First-principles data

Q: What does SCAN give for MoMgF$_{6}$ in Fm$\bar{3}$m, no. 225?
A: The electronic density of states near the Fermi level (within about 0.2 eV) is 0.863 states/eV per atom, the spin polarization ratio near the Fermi energy is 100 % and the max. atomic spin moment m$_{s}$ is 1.727 Bohr magnetons.

Q: What does HSE06+D3 give for CH4N2O in Pnma (at 4 GPa)?
A: The unit-cell parameter c is 4.627 Å, the mass density is 1.808 g/cc, the mean nearest-neighbour (NN) spacing is 1.074 Å, the minimum distance from C to its nearest neighbors is 1.262 Å and the longest C bond length in the first coordination shell is 1.338 Å.

Task: estimate the G0W0+BSE result for calomel (HgCl).
Answer: exciton binding energy (lowest direct state) 0.733 eV, energy of the lowest optically active exciton 4.547 eV and RI at 589 nm (incl. excitons) 2.227
In experiments on it, the refractive index is 1.97 (tetragonal, at 589 nm, lower of two listed values).

Q: What does PBEsol give for Re$_{3}$Ir in Pm$\bar{3}$m, no. 221?
A: The G$_{Hill}$ is 226.3 GPa, the VRH Young's modulus is 570.8 GPa, the elastic stiffness c11 is 598.9 GPa, the elastic stiffness c12 is 298.0 GPa, the elastic stiffness c44 is 297.6 GPa and the ν$_{VRH}$ is 0.261.

Task: estimate the HSE06 result for Bi$_{3}$Hg$_{3}$Te$_{5}$Se in Cm, no. 8 (remark: doubtful: the cells may differ in a second way, such as a distortion that only some of them made, so their differences needn't come from the stated change).
Answer: computed E$_{gap}$ 0.00 eV

Task: estimate the PET-OMat-S (machine-learned potential) result for Pt$_{2}$BaAs in I$\bar{4}$2d, no. 122.
Answer: ΔE$_{f}$ -0.76 eV atom⁻¹

Task: estimate the SevenNet-0 (machine-learned potential) result for AuLaBaTe$_{3}$ in Cmcm, no. 63.
Answer: atomic volume 35.0 Å^3/atom

Q: What does HSE06 give for AlB2-type ZrB$_{2}$ (under uniaxial strain of -1% in the [0001] direction)?
A: The computed E$_{gap}$ is 0.00 eV.

Q: What does r2SCAN+D3(BJ) give for C$_{8}$H$_{20}$Cu$_{2}$I$_{2}$N$_{4}$S$_{4}$ in P$\bar{1}$, no. 2 (under biaxial strain of +0.75% in the (010) plane)?
A: The computed E$_{gap}$ is 2.19 eV.

Task: estimate the PBEsol result for ZnSi$_{5}$ in Cmmm, no. 65.
Answer: computed E$_{gap}$ 0.00 eV

Task: estimate the GW (G0W0 from HSE06) result for CrAgLiO$_{4}$ in I$\bar{4}$, no. 82 (under uniaxial strain of +1.2% in the [001] direction).
Answer: onset energy of strong light absorption (abs. coeff. 10/μm) 4.709 eV, reflectance R at λ = 589 nm 10.97 %, refractive index at 589 nm 1.990, extinction coefficient at 589 nm 0.000, refractive index at 193 nm 2.058 and extinction coefficient at 193 nm 0.456

Q: What does GLLB-SC give for ordered In$_{0.75}$Ga$_{0.25}$Se in P3m1, no. 156?
A: The m$_{e}$* is 0.12 mₑ.

Task: estimate the PBEsol+U result for CrCuSrS$_{3}$ in Cmcm, no. 63 (up-up-down spin configuration).
Answer: max. atomic spin moment m$_{s}$ 2.975 Bohr magnetons and ΔE relative to the FM-initialised state 22.96 meV per Cr atom

Task: estimate the SevenNet-0 (machine-learned potential) result for Mn15Co in Cmmm (remark: doubtful).
Answer: atomic volume 10.8 Å^3/atom

Task: estimate the MS0 result for Rh$_{2}$LaP in Cmmm, no. 65.
Answer: ΔE$_{f}$ -1.01 eV atom⁻¹

Q: What does PBEsol give for Pt$_{3}$PdGe$_{8}$ in Pm$\bar{3}$m, no. 221 (with the lattice vectors of PdPt$_{3}$Sn$_{8}$)?
A: The computed E$_{gap}$ is 0.00 eV.

Q: What does r2SCAN+D3(BJ) give for HfSeHBr in R3m, no. 160?
A: The B$_{0}$ is 44 GPa.

Task: estimate the HSE06 result for CrCsS$_{2}$O$_{8}$ in P$\bar{3}$, no. 147 (remark: doubtful: it includes the strain energy of another functional's geometry).
Answer: ΔE$_{f}$ -1.87 eV atom⁻¹

Q: What does N12 give for PdPt$_{4}$FeSb in P4/mmm, no. 123?
A: The magnetic moment per atom is 0.00 Bohr magnetons per atom.

Task: estimate the MACE-MPA-0 (machine-learned potential) result for Ga$_{3}$AlLi$_{4}$O$_{8}$ in P1, no. 1 (remark: without LO-TO splitting).
Answer: ω$_{max}$(Γ) 732 cm^-1

Task: estimate the PET-OMat-S+D3(BJ) (machine-learned potential) result for Zn$_{3}$Mn$_{2}$MgS$_{2}$Se$_{4}$ in Cm, no. 8 (remark: without LO-TO splitting).
Answer: ω$_{max}$(Γ) 348 cm^-1

Q: What does LDA give for AgInSn in F-43m?
A: The atomic volume is 23.1 Å^3/atom.

Task: estimate the GLLB-SC result for RhC$_{6}$N$_{6}$H$_{3}$ in P$\bar{3}$1m, no. 162 (+2.4% biaxial strain parallel to (0001), zero out-of-plane strain).
Answer: directional harmonic mean hole mass ⟨1/m$_{h}$*⟩⁻¹ 3.706 mₑ

Task: estimate the LDA result for Ir$_{3}$Si in Fm$\bar{3}$m, no. 225.
Answer: electronic density of states near the Fermi level (within about 0.2 eV) 1.586 states/eV per atom and mean Fermi velocity ⟨v$_{F}$⟩ 2.132 10⁵ m/s

Task: estimate the GFN1-xTB (tight binding) result for TaW$_{3}$Se$_{8}$ in P$\bar{6}$m2, no. 187.
Answer: atomic volume 18.7 Å^3/atom

Q: What does HSE12s give for PbFeBa$_{2}$O$_{6}$ in Fm$\bar{3}$m, no. 225 (remark: not the ground state)?
A: The computed E$_{gap}$ is 0.00 eV.

Task: estimate the PBEsol result for Mg2Mn2S3Se in Cm.
Answer: ΔE$_{f}$ -0.90 eV atom⁻¹

Q: What does rev-vdW-DF2 give for CuIn$_{2}$GeO$_{5}$ in P3m1, no. 156?
A: The atomic volume is 12.6 Å^3/atom.

Task: estimate the SevenNet-l3i5 (machine-learned potential) result for AuNaSr$_{2}$O$_{4}$ in P4/mmm, no. 123.
Answer: lowest ω$_{opt}$(Γ) (< 0 if imaginary) 57.61 cm^-1

Task: estimate the AM05 result for AlGaZn$_{2}$La in Imm2, no. 44 (under biaxial strain of +1% in the (001) plane).
Answer: electronic density of states near the Fermi level (within about 0.2 eV) 0.298 states/eV per atom

Q: What does EAM (force field) give for AlCu$_{2}$Ag in Pm, no. 6 (under uniaxial strain of -1.2% in the [010] direction)?
A: The strain energy per atom is 0.637 meV/atom and the applied uniaxial stress (σ > 0 for tension) is -1.177 GPa.

Q: What does r2SCAN give for CrCu4 in I4/m?
A: The electronic density of states near the Fermi level (within about 0.2 eV) is 0.413 states/eV per atom, the spin polarization ratio near the Fermi energy is 22.93 % and the max. atomic spin moment m$_{s}$ is 3.432 Bohr magnetons.